{"compound": "Hf2Os4Ir2B", "space_group": "P4/mmm", "method": "r²SCAN", "formation energy from the elements [eV/atom]": -0.51}
{"compound": "PtBe", "space_group": "P213", "method": "r²SCAN", "formation energy from the elements [eV/atom]": -0.65}
{"compound": "Ag5Br2S4V", "space_group": "Amm2", "method": "r²SCAN", "formation energy from the elements [eV/atom]": -0.47}
{"compound": "AsO4Tb", "space_group": "I41/amd", "method": "PBE", "formation energy from the elements [eV/atom]": -2.37}
{"compound": "Li-Au-Al compound Li2AuAl", "space_group": "F-43m", "method": "r²SCAN", "formation energy from the elements [eV/atom]": -0.52}
{"compound": "BFO", "space_group": "P63", "method": "r²SCAN", "formation energy from the elements [eV/atom]": -2.69, "experiment": "BFO (phase not stated): formation enthalpy = -2.826 eV/atom (298.15 K, solution calorimetry)"}
{"compound": "RbBeAuS2", "space_group": "Fmmm", "method": "HSEsol", "formation energy from the elements [eV/atom]": -0.93}
{"compound": "CsNaSn2Se5 (cesium sodium tin selenide)", "space_group": "P-1", "method": "r²SCAN+rVV10", "formation energy from the elements [eV/atom]": -0.81}